Computed values

| Crystal | Space group | Case | Theory | Result |
|---|---|---|---|---|
| YSc2InN4 | I4/mmm | +4.5% shear strain between [110] and [001] | DFT (r2SCAN) | mean electron mass 0.36 m_e |
| GdInN2 | R-3m | +2% biaxial strain in the (0001) plane | DFT-PBE | net moment 1.75 μB/atom |
| Ruddlesden-Popper Ba2SnO4 | I4/mmm | -2.4% biaxial strain in the (001) plane | CHGNet 0.3.0+D3(BJ) (machine-learned potential) | energy relative to the unstrained cell 9.959 meV/atom; mean in-plane stress, positive in tension -4.623 GPa |
| Co2 Ge6 Ni1 | P-3m1, no. 164 | - | DFT (LDA) | density 7.881 g/cm³; mean distance to the nearest neighbour 2.384 Å; lattice constant a 3.944 Å; lattice constant c 9.579 Å; mean distance from the Ge site to its first shell of neighbours 2.532 Å |
| Li4 O4 Ti1 | Cmcm, no. 63 | [001] axis strained by +1%, remaining dimensions unchanged | HSE03 | calculated smallest direct gap 6.111 eV |
| pyrochlore Cd<sub>2</sub>Ta<sub>2</sub>O<sub>7</sub> | - | +2% strain applied along the [110] axis | DFT-PBEsol | density 8.192 g/cm³; mean distance to the nearest neighbour 2.046 Å; shortest distance from Cd to its first shell of neighbours 2.243 Å; longest distance from Cd to its first shell of neighbours 2.272 Å; mean transverse strain -0.536 % |
| GaAlAs2 | P3m1 | P3m1 order with 33% unlike pairs | r²SCAN+D3(BJ) | volume 22.6 Å³/atom |
| Ga1 N2 Sc1 | P-4m2, no. 115 | - | DFT-PBE | density 4.476 g/cm³; mean distance to the nearest neighbour 2.029 Å; lattice constant a 3.348 Å; lattice constant c 4.722 Å; mean distance from the Sc site to its 4 nearest neighbours 2.090 Å |